formula & space group & method & remark & ΔE$_{mix}$ vs. F$\bar{4}$3m SiC and F$\bar{4}$3m GeC [meV/atom] \\
\hline
cubic ordered Si$_{0.75}$Ge$_{0.25}$C & P$\bar{4}$3m & PBE0 & doubtful: it includes the strain energy of another functional's geometry & 7.398 \\
SiGe3C4 & P-43m & LDA & doubtful: it includes the strain energy of another functional's geometry & 5.109 \\
SiGeC2 & P-4m2 & PBEsol & doubtful: it includes the strain energy of another functional's geometry & 6.809 \\